Simulation summary

| Formula | Symmetry | Theory | Mean electron effective mass [electron masses] |
|---|---|---|---|
| AlIn2ScN4 | Cmmm, no. 65 | PBEsol | 0.17 |